Crystal  Symmetry  Method  Volume per atom [A^3/atom]
gadolinium iridium bromide (Gd11Ir3Br15)  P6_3/m, #176  r2SCAN+rVV10  30.8
KRbGeSe2S  C2/m, #12  r2SCAN+rVV10  31.1
Mo3Fe3C  Fd-3m  r2SCAN meta-GGA  12.5
Y2PdZn intermetallic  P4/mmm, #123  r2SCAN meta-GGA  22.0
Sc5HfPd6  Immm  r2SCAN meta-GGA  18.0
calcium tin sulfide (CaSn3S4)  Pm, #6  r2SCAN+rVV10  24.0
Sr6CoRu2O12  C2/m  r2SCAN+U  13.8
Na2(NH3)2B12H12  P-3m1  r2SCAN+rVV10  9.1
PaRb3Ge2Se6  C2/m, #12  r2SCAN+rVV10  29.5
Pd2Pt3Zn  Fddd  r2SCAN meta-GGA  14.8
Fe13Ir3  P4/mmm  r2SCAN meta-GGA  12.5
lead cerium gold telluride (PbCeAuTe3)  P2_1/m, #11  r2SCAN+rVV10  30.9
Nb2TaSe2S4  P3m1, #156  r2SCAN+rVV10  21.2
TiNbNi6 intermetallic  P-6m2, #187  r2SCAN meta-GGA  11.7
FeNbO3F  P21/m  r2SCAN+U  12.5
ordered Mg0.5Zn0.5S  Pmn2_1, #31  r2SCAN meta-GGA  21.1